TASK on r2SCAN+rVV10 geometries run on hexagonal wurtzite AlN(0001) slab between the Ti-terminated (111) surfaces of two TiN electrodes shorted together, 8 cation planes thick, rock-salt TiN strained to fit the film, abrupt single-domain model, with 2/3 N added for each outermost cation at its top interface (remark: not checked against measurements; an electrode reconstructed; such voltages were far off in lab checks, mostly with the wrong sign) finished: internal bias voltage at zero displacement field (top minus bottom electron barrier height) = 0.78 V
HSE06 hybrid DFT run on monoclinic HfO2 (P21/c), Al on Hf's site next to interstitial Cu, charge -1, spin 1/2, about C1 symmetry, nucleus: Hf with 7 O at 2.07 to 2.26 Å and 1 Cu at 2.71 Å, 2.71 Å from the atom with the most spin (remark: hardly checked against measurements for such a metal; this charge is never the stable one; the orbital term is left out, and may be large; the isotropic part lacks core polarization) finished: ¹⁷⁷Hf Fermi contact hyperfine interaction = 1.73 MHz, ¹⁷⁷Hf anisotropic hyperfine parameter b (A∥ = a + 2b) = 4.44 MHz
rev-vdW-DF2 run on a 6-atom Rh cluster on bare monoclinic WO3(001), lowest form found, unreacted with the surface (remark: the same calculation in r2SCAN+rVV10 missed its lab check; may include a change of the surface itself; the program warned about an electronic state) finished: binding energy of one atom to the rest of the adsorbed cluster, relative to an isolated adatom (positive if bound) = 1.06 eV
r2SCAN meta-GGA run on Mo_i in amorphous Sc2O3, charge +6, mean over cells' lowest sites (remark: a learned potential made the glass) finished: Mo Bader charge = 2.85 e, total spin magnetic moment = 0.0 μB